First-principles data

optB88-vdW//rev-vdW-DF2 run on surface reaction RuO(CH2CHCHCH2)_ads → Ru(CH2CHCHCH2)_ads + O_ads on single-crystal Ru(0001) (remark: this method puts whole depositions too far uphill) finished: reaction energy (each species adsorbed separately) = -0.19 eV
rev-vdW-DF2 run on the reaction Pt(CH3)2(CO)2* + H* → Pt(CH3)(CO)2* + CH4* on Si-terminated PtSi(011) (axes b < a < c) (remark: this method puts whole depositions too far uphill) finished: reaction energy (each species adsorbed separately) = -0.35 eV